{"compound": "Ti4W5", "space_group": "I4/mmm", "method": "HISS", "calculated band gap [eV]": 0.00}
{"compound": "intermetallic Y₄Ga₃Sn", "space_group": "Pmm2", "method": "vdW-DF-C09", "density of states within about 0.2 eV of the Fermi level [states/eV per atom]": 0.773}
{"compound": "intermetallic Zr₂PdMn₃Al₂", "space_group": "P3m1", "method": "SOGGA", "formation energy [eV per atom]": -0.18}
{"compound": "9R-barium ruthenium trioxide", "space_group": "R-3m", "system": "ε_[1-100] = +1.5%, uniaxial", "method": "GGA-PBEsol", "density of states within about 0.4 eV of the Fermi level [states/eV per atom]": 0.595, "energy relative to the unstrained cell [meV/atom]": 1.259, "uniaxial stress, positive in tension [GPa]": 2.108}